AlInN4Y2 (No. 6), neutral interstitial O atom, 32 atoms per supercell, pure elements as reference; r2SCAN+D3(BJ)-ATM; defect formation energy: -2.03 eV
(100)-oriented CeGeTi surface (No. 129), 4.0 Å slab; r2SCAN (remark: doubtful: the cell isn't fully relaxed); work function: 2.81 eV
(100)-oriented CuIrS2 surface (No. 10), 17.7 Å slab; HSE06; calculated smallest direct gap: 1.525 eV
FeO2Pt, slab cut parallel to the (11-20) plane, ~8 Å thick, indexed on the ordered crystal's axes, outermost Fe replaced by Co; PBEsol; density of states within about 0.2 eV of the Fermi level: 0.933 states/eV per atom; spin polarisation near the Fermi level: -30.09 %; largest spin moment on one atom: 1.829 μB
(010)-oriented fergusonite lutetium niobate surface, 16.2 Å slab; PBEsol; electron affinity: 3.93 eV
Hf2NbMoC4 (R3m), (11-20) surface, 8.0 Å film; r2SCAN+D3(BJ)+SOC (remark: doubtful: it includes the strain energy of another functional's geometry); surface energy: 3.58 J/m2
GePt10Si4 (No. 2), Sn substituting for Si (site 2 of 2), substituted fraction x = 1/8; r2SCAN+SOC (remark: doubtful: it includes the strain energy of another functional's geometry); substitution energy: 1.02 eV
(11-20)-oriented potassium chromium disulfide surface (No. 164), 7.2 Å slab; HSEsol; net moment: 0.75 μB/atom